LDA gives yttrium germanide (YGe<sub>2</sub>) (I4/mmm, tetragonal) (remark: doubtful: it includes the strain energy of another functional's geometry) an E − E(AlB<sub>2</sub>-type) of 108.5 meV/atom.